Computed values

crystal, case, functional, remark, Φ_(surface+adsorbate) [eV]
clean Ru(0001), "reacted Hf(MeCp)2Me(OMe) (split into C13H17HfO (on Ru) and CH3 (on Ru)), adsorption density 0.63 nm⁻²", r2SCAN on r2SCAN+rVV10 geometries, other products may be lower, 3.47
bare Rh(111), "intact adsorbed AlHMe2, coverage 1.01 per nm²", r2SCAN on r2SCAN+rVV10 geometries, "at best metastable, as a reacted form is lower", 4.70
"Mo(110)-(2×1)-O (θ = 1/2, 3-fold hollow sites)", "intact adsorbed H2O2, adsorption density 0.89 nm⁻²", r2SCAN on r2SCAN+rVV10 geometries, "at best metastable, as a reacted form is lower", 4.56
bare RuAl(110), "intact adsorbed COS, coverage 1.00 per nm²", r2SCAN on r2SCAN+rVV10 geometries, "at best metastable, as a reacted form is lower", 5.01
bare W(110), "adsorbed atomic Cl, coverage 0.88 per nm²", r2SCAN on r2SCAN+rVV10 geometries, -, 4.76
clean Cu(100), "intact adsorbed EtOH, adsorption density 0.99 nm⁻²", r2SCAN on r2SCAN+rVV10 geometries, -, 3.84